Computed values

Q: What does MACE-MPA-0 (machine-learned potential) give for PbCdZn2Se4 (space group P3m1)?
A: The volume is 28.8 Å³ per atom.

Task: estimate the RPA@PBEsol result for Pt5CuP (space group P4/mmm) (remark: doubtful: it includes the strain energy of another functional's geometry).
Answer: energy of formation -0.22 eV per atom

Task: estimate the GGA-PBEsol result for RhBi2 (space group C2/m).
Answer: elastic Debye temperature 140.0 K

Task: estimate the HSE06+D3 result for GaSBr (space group Amm2).
Answer: calculated smallest direct gap 3.453 eV